First-principles data

At the PBE0-D3(BJ)//ωB97X-D3(BJ) level, an intermediate complex in the ligand exchange Al(C2H5)2F + Zn(C2H5)2 → Al(C2H5)3 + Zn(C2H5)F in the gas phase (singlet, with both the old and the new bonds, off the path) (remark: not checked against measurements) shows a H_rel (298 K, separated reactants as zero) of -66.3 kJ/mol.
At the PBE0-D3(BJ)//ωB97X-D3(BJ) level, the reactant adduct in the vapor-phase ligand-exchange step InHCl2 + AlH3 → InH2Cl + AlH2Cl (singlet) (remark: not checked against measurements) shows a H_rel (298 K, separated reactants as zero) of -84.6 kJ/mol.
At the PW6B95-D3(BJ)//ωB97X-D3(BJ) level, the reactant adduct in the vapor-phase ligand-exchange step ScBr3 + SiCl(CH3)3 → ScBr2Cl + SiBr(CH3)3 (singlet) (remark: not checked against measurements) shows a H_rel (298 K, separated reactants as zero) of -98.1 kJ/mol.
At the PBE0-D3(BJ)//ωB97X-D3(BJ) level, a reaction intermediate for the protolytic cleavage RuCl2(CO)3 + N2H4 → Ru(NH2NH)Cl(CO)3 + HCl (gas phase) (singlet, whose only reacting bonds are the old H-N and the new Ru-N) (remark: not checked against measurements) shows a H_rel (298 K, separated reactants as zero) of -109.6 kJ/mol.
According to r2SCAN-D4//ωB97X-D3(BJ), the reactant complex of the gas-phase protolysis Ni(EtCp)2 + N2H4 → Ni(NH2NH)(EtCp) + EtCpH (triplet; EtCpH: 1-ethylcyclopentadiene) (remark: not checked against measurements) has a H_rel (298 K, separated reactants as zero) of -14.6 kJ/mol.
According to PW6B95-D3(BJ)//ωB97X-D3(BJ), the post-reactive complex for HfCl4 + In(CH3)3 → Hf(CH3)Cl3 + In(CH3)2Cl (ligand exchange, gas phase) (singlet) (remark: not checked against measurements) has a H_rel (298 K, separated reactants as zero) of -71.7 kJ/mol.
According to PBE0-D3(BJ)//ωB97X-D3(BJ), an intermediate of the gas-phase reaction Ru(C2H5)Cp(CO)2 + HOSiH2OSiH2OH → Ru(OSiH2OSiH2OH)Cp(CO)2 + C2H6 (singlet, whose only reacting bonds are the old Ru-C and the old H-O and the new H-C; path: proton relay through the neighboring OH; second reactant: a molecular model of a pair of neighbouring silanols; surface modeled: silica) (remark: not checked against measurements) has a H_rel (298 K, separated reactants as zero) of 119.9 kJ/mol.
At the PBE0-D3(BJ)//ωB97X-D3(BJ) level, the reactant complex of the gas-phase insertion Ni(tmeda)Cl2 + SiCl2 → Ni(SiCl3)(tmeda)Cl (triplet; tmeda: tetramethylethylenediamine) (remark: not checked against measurements) shows a H_rel (298 K, separated reactants as zero) of -107.1 kJ/mol.
According to PBE0-D3(BJ)//ωB97X-D3(BJ), the reactant complex of the gas-phase reaction HfCl4 + Si(OH)3(Si(OH)3) → Hf(Si(OH)3)Cl3 + SiCl(OH)3 (singlet; second reactant: a molecular model of an oxygen vacancy, which is an Si-Si bond; surface modeled: silica) (remark: not checked against measurements) has a H_rel (298 K, separated reactants as zero) of -125.5 kJ/mol.
According to PW6B95-D3(BJ)//ωB97X-D3(BJ), the reactant complex of the gas-phase protolysis MoO2(OH)Br + H2O → MoO2(OH)2 + HBr (singlet) (remark: not checked against measurements) has a H_rel (298 K, separated reactants as zero) of -36.4 kJ/mol.
According to ωB97M-V//ωB97X-D3(BJ), the exit-channel complex of the protolysis GeCl2(NH2)2(g) + NH3(g) → GeCl(NH2)3(g) + HCl(g) (singlet) (remark: not checked against measurements) has a H_rel (298 K, separated reactants as zero) of 23.5 kJ/mol.
According to ωB97M-V//ωB97X-D3(BJ), the reactant complex of the gas-phase protolysis NbH3Cp2 + HI → NbH2Cp2I + H2 (singlet) (remark: not checked against measurements) has a H_rel (298 K, separated reactants as zero) of -21.9 kJ/mol.
At the r2SCAN-D4//ωB97X-D3(BJ) level, the reactant complex of the gas-phase protolysis Ru(acac)2(CO)2 + CH3CH(CH3)OH → Ru(CH3CH(CH3)O)(acac)(CO)2 + Hacac (singlet; Hacac: acetylacetone (enol), acac: acetylacetonate) (remark: not checked against measurements) shows a H_rel (298 K, separated reactants as zero) of -32.6 kJ/mol.
According to ωB97M-V//ωB97X-D3(BJ), an intermediate complex in the ligand exchange RhCl3 + BBr3 → RhBrCl2 + BBr2Cl in the gas phase (singlet, with both the old and the new bonds) (remark: not checked against measurements; a ground state's spin is unsure) has a H_rel (298 K, separated reactants as zero) of -109.8 kJ/mol.
According to r2SCAN-D4//ωB97X-D3(BJ), the reactant-side complex (gas-phase protolysis, Ga(CH3O)2(CH3) + CH3OH → Ga(CH3O)3 + CH4) (singlet) (remark: not checked against measurements) has a H_rel (298 K, separated reactants as zero) of -68.0 kJ/mol.
According to r2SCAN-D4//ωB97X-D3(BJ), the reactant complex of the gas-phase oxidative addition RhCl3 + Cl2 → RhCl5 (singlet) (remark: not checked against measurements; a ground state's spin is unsure) has a H_rel (298 K, separated reactants as zero) of -48.7 kJ/mol.
According to r2SCAN-D4//ωB97X-D3(BJ), the reactant complex of the gas-phase abstraction SiH(N(CH3)2)3 + Br → Si(N(CH3)2)3 + HBr (doublet) (remark: not checked against measurements) has a H_rel (298 K, separated reactants as zero) of -79.1 kJ/mol.
At the PW6B95-D3(BJ)//ωB97X-D3(BJ) level, an intermediate of the gas-phase abstraction Ti(N(CH3)2)2Cl2 + H → Ti(N(CH3)2)2Cl + HCl (doublet, with both the old and the new bonds, off the path) (remark: not checked against measurements) shows a H_rel (298 K, separated reactants as zero) of -36.7 kJ/mol.
According to PBE0-D3(BJ)//ωB97X-D3(BJ), the reactant complex of the gas-phase ligand exchange CuI + SiH(CH3)3 → CuH + SiI(CH3)3 (singlet) (remark: not checked against measurements) has a H_rel (298 K, separated reactants as zero) of -107.8 kJ/mol.
According to PW6B95-D3(BJ)//ωB97X-D3(BJ), the reactant adduct in the vapor-phase ligand-exchange step Ta(CH3)3Cl2 + Zn(C2H5)2 → Ta(C2H5)(CH3)2Cl2 + Zn(C2H5)(CH3) (singlet) (remark: not checked against measurements) has a H_rel (298 K, separated reactants as zero) of -20.6 kJ/mol.
At the ωB97M-V//ωB97X-D3(BJ) level, the reactant complex of the gas-phase abstraction W((CH3)3CN)2(N(CH3)2)2 + H → W(CH3C(CH2)(CH3)N)((CH3)3CN)(N(CH3)2)2 + H2 (doublet) (remark: not checked against measurements) shows a H_rel (298 K, separated reactants as zero) of -42.1 kJ/mol.
At the PBE0-D3(BJ)//ωB97X-D3(BJ) level, the reactant complex of the gas-phase ligand exchange SiH2(CH2CH3)(N(CH3)2) + Zn(C2H5)2 → SiH(CH2CH3)2(N(CH3)2) + ZnH(C2H5) (singlet) (remark: not checked against measurements) shows a H_rel (298 K, separated reactants as zero) of -27.3 kJ/mol.
At the PBE0-D3(BJ)//ωB97X-D3(BJ) level, the product complex of the gas-phase abstraction SiH(N(CH3)2)3 + O → Si(N(CH3)2)3 + OH (triplet) (remark: not checked against measurements) shows a H_rel (298 K, separated reactants as zero) of -70.9 kJ/mol.
At the PBE0-D3(BJ)//ωB97X-D3(BJ) level, the reactant complex of the gas-phase abstraction Ti(CH3)Cl3 + Cl → Ti(CH2)Cl3 + HCl (doublet) (remark: not checked against measurements) shows a H_rel (298 K, separated reactants as zero) of -51.6 kJ/mol.
According to PW6B95-D3(BJ)//ωB97X-D3(BJ), the gas-phase pre-insertion complex of RhCl3 and SiF2 leading to Rh(SiClF2)Cl2 (singlet) (remark: not checked against measurements; a ground state's spin is unsure) has a H_rel (298 K, separated reactants as zero) of -53.9 kJ/mol.
According to ωB97M-V//ωB97X-D3(BJ), the reactant-complex minimum on the gas-phase potential energy surface for the protolysis AlH(CH3)2 + HN(CH3)2 → Al(N(CH3)2)(CH3)2 + H2 (singlet) (remark: not checked against measurements) has a H_rel (298 K, separated reactants as zero) of -121.4 kJ/mol.
According to ωB97M-V//ωB97X-D3(BJ), the reactant complex of the gas-phase protolysis Sc(Me-amd)Cp2 + CH3OH → Sc(CH3O)Cp2 + HMe-amd (singlet; HMe-amd: N,N'-dimethylacetamidine, Me-amd: N,N'-dimethylacetamidinate) (remark: not checked against measurements) has a H_rel (298 K, separated reactants as zero) of -27.1 kJ/mol.
At the ωB97M-V//ωB97X-D3(BJ) level, the reactant complex of the gas-phase silylation Ni(tmeda)Cl2 + SiH2Cl2 → Ni(SiHCl2)(tmeda)Cl + HCl (triplet; tmeda: tetramethylethylenediamine) (remark: not checked against measurements) shows a H_rel (298 K, separated reactants as zero) of -25.6 kJ/mol.
According to PBE0-D3(BJ)//ωB97X-D3(BJ), an intermediate complex in the ligand exchange ReF6 + AlI3 → ReF5I + AlFI2 in the gas phase (doublet, with both the old and the new bonds) (remark: not checked against measurements; strong spin-orbit coupling is left out) has a H_rel (298 K, separated reactants as zero) of -18.3 kJ/mol.
According to PW6B95-D3(BJ)//ωB97X-D3(BJ), the reactant-side complex (gas-phase protolysis, Hf(NH2)Cl3 + NH3 → Hf(NH2)2Cl2 + HCl) (singlet) (remark: not checked against measurements) has a H_rel (298 K, separated reactants as zero) of -86.2 kJ/mol.
According to r2SCAN-D4//ωB97X-D3(BJ), the reactant complex of the gas-phase protolysis Ta(CH3)3Cl2 + HCOOH → Ta(HCOO)(CH3)2Cl2 + CH4 (singlet) (remark: not checked against measurements) has a H_rel (298 K, separated reactants as zero) of -36.5 kJ/mol.
According to r2SCAN-D4//ωB97X-D3(BJ), the reactant complex of the gas-phase ligand exchange Ti(CH3)Cl3 + Al(N(CH3)2)3 → Ti(N(CH3)2)Cl3 + Al(N(CH3)2)2(CH3) (singlet) (remark: not checked against measurements) has a H_rel (298 K, separated reactants as zero) of -117.0 kJ/mol.